First-principles data

A (100) film of TiCoPtGa (about 10 Å thick, with Pb for the outermost Ga) was studied in DFT (PBEsol), where its mean distance to the nearest neighbour equals 2.547 Å, its height between the outermost atoms equals 9.161 Å and its distance from a replaced site to the nearest atom of the rest of the film equals 2.758 Å.

Within HSE06 hybrid DFT, the (111) surface of Tl2PtCl6 (Fm-3m) (22.4 Å film) is found to have a mean distance to the nearest neighbour of 2.569 Å, a distance between the film's outermost nuclei of 19.92 Å and a shortest distance between two atoms of 2.313 Å.

a (110)-oriented MoPt3 surface (Pmmm) (6.8 Å film) was studied in r2SCAN meta-GGA, where its mean distance to the nearest neighbour equals 2.694 Å, its distance between the film's outermost nuclei equals 4.601 Å and its shortest distance between two atoms equals 2.643 Å.

Within r2SCAN meta-GGA, a (010)-oriented Ba3TcO6 surface (C2/m) (6.0 Å film) is found to have a mean distance to the nearest neighbour of 2.103 Å, a distance between the film's outermost nuclei of 4.653 Å and a shortest distance between two atoms of 1.770 Å.